PBEsol on HSE06 geometries gives iron at the indium position in bixbyite indium(III) oxide [Ia-3, No. 206] (charge 0, spin 5/2, on the In site with 6 O at a mean 2.19 Å, about C2 symmetry, nucleus: In with 6 O at 2.13 to 2.24 Å, 3.82 Å from the atom with the most spin, mean of 2 alike) (remark: the isotropic part lacks core polarization) an isotropic part of the ¹¹⁵In hyperfine interaction of 6.37 MHz and an axial hyperfine parameter b for indium-115 (with A∥ = a + 2b) of 0.90 MHz. r2SCAN on HSE06 geometries predicts that a complex of hafnium at the indium position and a zinc vacancy defect in InGaZnO4 (IGZO) [P2/m, No. 10] (Ga and Zn ordered in rows, charge 0, spin 1/2, on the In site with 6 O at a mean 2.19 Å, about C1 symmetry, nucleus: In with 6 O at 2.11 to 2.24 Å, 4.75 Å from the atom with the most spin) (remark: this charge is never the stable one; the isotropic part lacks core polarization) has an isotropic part of the ¹¹⁵In hyperfine interaction of -17.9 MHz and an axial hyperfine parameter b for indium-115 (with A∥ = a + 2b) of 0.71 MHz.